Computed values

## Zr4H7O (P-43m, cubic), Sc-for-Zr substitution, on 1 of 8 sublattice sites
PBEsol results
remark: doubtful
average DOS within approximately ±0.4 eV of the Fermi level: 0.218 states/eV per atom

## NiCu intermetallic (P-6m2, hexagonal), (11-20) facet, film 3.7 angstroms in thickness
PBEsol results
workfunction: 4.63 eV